Computed values

[PET-OMat-S (machine-learned potential)] Cd2HgC3N6 (space group No. 12) (remark: doubtful: the cell and its end members may not have kept one structure): CdCN2–HgCN2 mixing energy (R-3m endmembers as reference) = -1.547 meV per atom